Ca2NpS4 (Pbam) by DFT-r2SCAN -> hole mass (along b) 1.4 m_e, hole mass (along a) 2.5 m_e, hole mass (along c) 3.3 m_e
cesium sodium calcium bromide (Cs2NaCaBr5) (Cmc21) by r2SCAN+rVV10 -> hole mass (along a) 5.2 m_e, hole mass (along b) 23 m_e
TlMgGaF6 (Imma) by DFT-r2SCAN -> hole mass (along c) 5.5 m_e, hole mass (along a) 8.6 m_e, hole mass (along b) 10 m_e
sodium chromium fluoride (NaCrF6) (Pnma) by r2SCAN+U -> hole mass (along b) 9.4 m_e
perovskite YTiO3 (Pnma) by r2SCAN+U -> hole mass (along c) 6.1 m_e, hole mass (along b) 7.2 m_e, hole mass (along a) 8.0 m_e
TiGeTe4 (Cmc21) by r2SCAN+rVV10 -> hole mass (along c) 0.39 m_e, hole mass (along b) 0.83 m_e, hole mass (along a) 0.84 m_e
gold tin fluoride (Au2SnF8) (P-1) by r2SCAN+rVV10 -> hole mass (at 35° from the normal to the bc plane) 8.9 m_e, hole mass (at 38° from the normal to the ac plane) 26 m_e, hole mass (at 40° from the normal to the ab plane) 31 m_e
Rb3TaCl2F6 (C2/m) by DFT-r2SCAN -> hole mass (along b) 5.1 m_e, hole mass (along c) 5.3 m_e
LiGd3SiS7 (P63) by DFT-r2SCAN -> hole mass (in the ab plane) 4.0 m_e, hole mass (along c) 0.77 m_e
cesium silver indium fluoride (CsAgInF6) (Imma) by DFT-r2SCAN -> hole mass (along c) 4.8 m_e, hole mass (along b) 7.0 m_e, hole mass (along a) 13 m_e
C12H16Cl2CuN4O2 (P-1) by r2SCAN+rVV10 -> hole mass (at 15° from b) 8.5 m_e, hole mass (at 16° from the normal to the bc plane) 14 m_e
LiGdSeS (R3m) by DFT-r2SCAN -> hole mass (in the ab plane) 2.0 m_e, hole mass (along c) 0.52 m_e
Al2AsS4 (P4/nnc) by DFT-r2SCAN -> hole mass (in the ab plane) 2.6 m_e, hole mass (along c) 3.7 m_e
LaTiSbO6 (P-31c) by DFT-r2SCAN -> hole mass (in the ab plane) 12 m_e, hole mass (along c) 6.9 m_e
sodium plutonium oxide (Na2PuO4) (Pbam) by DFT-r2SCAN -> hole mass (along c) 0.96 m_e, hole mass (along a) 29 m_e
Cs3Pb2CuF9 (C2/m) by DFT-r2SCAN -> hole mass (along b) 2.3 m_e, hole mass (at 10° from c) 16 m_e
RbCrP2Se2S5 (C2) by r2SCAN+rVV10 -> hole mass (along [101]) 0.63 m_e, hole mass (at 17° from [10−1]) 34 m_e
Na2ZrTeS2 (C2/m) by DFT-r2SCAN -> hole mass (at 3° from [101]) 0.25 m_e, hole mass (along b) 1.1 m_e, hole mass (at 2° from [10−1]) 1.6 m_e
MgCo5(P2O7)4 (P-1) by r2SCAN+U -> hole mass (along b) 37 m_e
rubidium zinc bromide (Rb6ZnBr8) (R-3) by r2SCAN+rVV10 -> hole mass (in the ab plane) 12 m_e
FrKSe5 (Cm) by r2SCAN+rVV10 -> hole mass (along b) 0.74 m_e, hole mass (at 24° from the normal to the bc plane) 1.8 m_e, hole mass (at 19° from [10−1]) 3.7 m_e
KNa5H6 (C2/m) by DFT-r2SCAN -> hole mass (at 16° from c) 2.1 m_e, hole mass (at 16° from the normal to the bc plane) 2.8 m_e, hole mass (along b) 3.5 m_e
Cs2V2O6·H2O (Pbcm) by DFT-r2SCAN -> hole mass (along a) 6.2 m_e, hole mass (along c) 36 m_e
KNaGdNbO5 (P4/nmm) by DFT-r2SCAN -> hole mass (in the ab plane) 0.94 m_e